DFT results

r2SCAN+rVV10 predicts that V2RhS6 (C2/m) has a zz component of the Rh electric-field-gradient tensor in its principal axis system of 9.00 ×10²¹ V/m², an asymmetry parameter of the electric field gradient at Rh of 0.56, a zz component of the V electric-field-gradient tensor in its principal axis system of 1.58 ×10²¹ V/m², an asymmetry parameter of the electric field gradient at V of 0.36, an absolute value of the nuclear quadrupole coupling constant of vanadium of 1.98 MHz and a highest V NQR frequency of 0.419 MHz.